First-principles data

compound & system & method & remark & result \\
\hline
pristine Ru(0001) & reaction Ru(EtCp)2 → C14H17Ru* + H* (by C-H scission; Ru(EtCp)2 = bis(ethylcyclopentadienyl)ruthenium) at a full inhibitor layer of acetone (bound by acetone → C3H5O* + ½ H2; 4.4 per nm²), less one molecule per cell,, supercell area of 1.57 nm² & rev-vdW-DF2//r²SCAN+rVV10 & not checked against measurements; an unconfirmed saddle; the inhibitors move aside, over an unknown barrier & transition-state energy relative to the separated reactants -0.06 eV; energy barrier with respect to the adsorbed state 0.93 eV; increase in TS energy caused by the inhibitor, relative to the uninhibited surface, each at its best site 1.78 eV \\
clean TiN(100) & reaction [C8H17S]* + MoO2Cl2 → Cl* + [C8H17S]MoO2Cl* at a full inhibitor layer of 1-octanethiol (bound by OctSH → C8H17S* + ½ H2; 5.6 per nm²), less one molecule per cell,, supercell area of 1.78 nm² & optB88-vdW//r²SCAN+rVV10 & not checked against measurements; the reference layer relaxed to a lower form; the top may be a constrained point on the way into the layer; the top of the way in, as none of the reaction's own was located & transition-state energy relative to the separated reactants -0.06 eV \\